Calculated properties

chalcopyrite ZnSnP2 (I-42d, no. 122) by derived from AMSET without the carriers' screening of phonons (r²SCAN's bands fitted to HSE06's, with spin-orbit coupling), and from the phonons' Boltzmann equation (r²SCAN+rVV10) -> ZT_max (p-type, T = 900 K, κph scaled from 300 K) 0.426
tetragonal K2ZnSnTe4 (I-42m, no. 121) by derived from AMSET without the carriers' screening of phonons (r²SCAN's bands fitted to HSE06's, with spin-orbit coupling), and from the phonons' Boltzmann equation (r²SCAN+rVV10) -> ZT_max (p-type, T = 900 K, κph scaled from 300 K) 1.319
tetragonal LiCuIn2Se4 (I-4, no. 82) by derived from AMSET without the carriers' screening of phonons (r²SCAN's bands fitted to HSE06's, with spin-orbit coupling), and from the phonons' Boltzmann equation (r²SCAN) -> ZT_max (p-type, T = 900 K, κph scaled from 300 K) 0.682
trigonal CaMg5Sb4 (P-3m1, no. 164) by derived from AMSET without the carriers' screening of phonons (r²SCAN's bands fitted to HSE06's, with spin-orbit coupling), and from the phonons' Boltzmann equation (r²SCAN+rVV10) -> ZT_max (p-type, T = 900 K, κph scaled from 300 K) 0.63
BaCaSn (Pnma) by derived from AMSET without the carriers' screening of phonons (r²SCAN's bands fitted to HSE06's, with spin-orbit coupling), and from the phonons' Boltzmann equation (r²SCAN) -> ZT_max (p-type, T = 900 K, κph scaled from 300 K) 0.77
tetragonal MgCd2ZnTe4 (I-4, no. 82) by derived from AMSET without the carriers' screening of phonons (r²SCAN's bands fitted to HSE06's, with spin-orbit coupling), and from the phonons' Boltzmann equation (r²SCAN+rVV10) -> ZT_max (p-type, T = 900 K, κph scaled from 300 K) 0.69
tetragonal Zn5In2S8 (I-4m2, no. 119) by derived from AMSET without the carriers' screening of phonons (r²SCAN's bands fitted to HSE06's, with spin-orbit coupling), and from the phonons' Boltzmann equation (r²SCAN) -> ZT_max (p-type, T = 900 K, κph scaled from 300 K) 0.199
orthorhombic AgMg2GaSe4 (Pmn21, no. 31), temperature: 300 by derived from AMSET without the carriers' screening of phonons (r²SCAN's bands fitted to HSE06's, with spin-orbit coupling), and from the phonons' Boltzmann equation (r²SCAN+rVV10) -> ZT_max (p-type, T = 900 K, κph scaled from 300 K) 0.409
tetragonal Al2CS (I-42d, no. 122) by derived from AMSET without the carriers' screening of phonons (r²SCAN's bands fitted to HSE06's, with spin-orbit coupling), and from the phonons' Boltzmann equation (r²SCAN+rVV10) -> ZT_max (p-type, T = 900 K, κph scaled from 300 K) 0.115
rhombohedral Sc3InS6 (R3, no. 146) by derived from AMSET without the carriers' screening of phonons (r²SCAN's bands fitted to HSE06's, with spin-orbit coupling), and from the phonons' Boltzmann equation (r²SCAN) -> ZT_max (p-type, T = 900 K, κph scaled from 300 K) 0.413
rhombohedral MgCN2 (R-3m, no. 166), temperature: 300 by derived from AMSET without the carriers' screening of phonons (r²SCAN's bands fitted to HSE06's, with spin-orbit coupling), and from the phonons' Boltzmann equation (r²SCAN) -> ZT_max (p-type, T = 900 K, κph scaled from 300 K) 0.082
Ruddlesden–Popper Sr3Sn2O7 (Cmc21, no. 36) by derived from AMSET without the carriers' screening of phonons (r²SCAN's bands fitted to HSE06's, with spin-orbit coupling), and from the phonons' Boltzmann equation (r²SCAN) -> ZT_max (p-type, T = 900 K, κph scaled from 300 K) 0.080